DFT results

Bi3Sb3Se2Te7 (Cm), P substituting for Se (next to 1 Bi and 2 Sb), 1 in 6
functional: PBEsol+D3
computed largest eigenvalue gap in the neighborhood of the Fermi level: 0.368 eV
computed E_gap (HOMO-LUMO): 0.000 eV

YCu4 (I4/mmm), (001) surface, 8.9 Å film
functional: DFT (r2SCAN)
surface energy: 1.25 J m-2

rhombohedral Pb3CdS2Se2(11-20) (R-3m, no. 166), slab thickness = 10.4 Å
functional: hybrid DFT (HSE06)
conduction band minimum below the vacuum level: 3.90 eV

trigonal TiTa3V8 (P3m1, no. 156), neutral point defect v_Ta (next to 1 Ta, 3 Ti and 12 V), 36-atom supercell, referenced to the pure elements
functional: vdW-DF3-opt2
remark: doubtful: it includes the strain energy of another functional's geometry
energy of formation: 5.37 eV